Calculated properties

Within a mean-field microkinetic model on optB88-vdW//rev-vdW-DF2 (worse than guessing on published processes), Ir deposition on an Ir(100) substrate by thermal ALD with sequential exposures to IrF6 and then SiH4 (doses: 10 Pa for 2 s then 100 Pa for 10 s, with 5 s purges) (remark: this model missed its lab check; some by-products' volatility is assumed; self-limited growth) is found to have a net growth per cycle (GPC) of Ir at 300 °C of 0.24 atoms/nm² and a net growth per cycle (GPC) of Ir at 400 °C of 0.69 atoms/nm².